Simulation summary

B5 Co1 Ta1 V1 (space group R-3m, No. 166) / DFT-r2SCAN / total magnetic moment per atom: 0.0 μB/atom
Cs2 Mn1 Te2 (space group Ibam, No. 72) / r2SCAN+rVV10 / total magnetic moment per atom: 0.0 μB/atom